First-principles data

Formula	Symmetry	Case	Functional	Result
Zr2Se	P6_3/mmc, #194	chlorine substitutional on selenium (ClSe), 1/8 substitution	DFT-r2SCAN	unit cell dimension a 3.489 Å; lattice parameter c 12.40 Å; avg. dopant–NN distance (6 neighbors) 2.790 Å; relative change in volume per atom -0.720 %
K2Mg2AsSb	P4mm, #99	-	PET-OMat-S (machine-learned potential)	elastic modulus C44 12.20 GPa; νH 0.227; longitudinal sound speed in the polycrystalline material 3.863 km s⁻¹; aggregate shear-wave velocity VS 2.295 km s⁻¹; Debye temperature ΘD from the average sound velocity 243.3 K